Computed values

Q: What does HSE give for Ba2Hg2O3I2 (P-1, No. 2)?
A: The theoretical energy gap is 3.21 eV.

Q: What does r²SCAN give for VFeCo3B5 (P21/m)?
A: The theoretical energy gap is 0.00 eV.

Task: estimate the GGA-PBE result for Ta5W2Os2Cu (R-3m, No. 166).
Answer: theoretical energy gap 0.00 eV

Q: What does r²SCAN give for Fe4N3 (R-3m, No. 166)?
A: The theoretical energy gap is 0.00 eV.